Simulation summary

* Li2ZnSnSeTe3 (Cm): PBEsol (remark: without LO-TO splitting) maximum zone-center phonon frequency (no LO-TO splitting) 367 cm^-1